DFT results

- InAu2Sb (P4/mmm): PET-OMAD-S (machine-learned potential) elastic constant C11 91.90 GPa, elastic constant C12 92.33 GPa, elastic constant C13 47.00 GPa, elastic constant C33 154.8 GPa, elastic constant C44 -1.71 GPa
- TiCoAgAl (I-4m2): HSE06 (remark: doubtful: the cell is unstable against strain in DFT) elastic constant C11 -130.4 GPa, elastic constant C12 441.9 GPa, elastic constant C13 130.8 GPa, elastic constant C33 180.8 GPa, elastic constant C44 16.80 GPa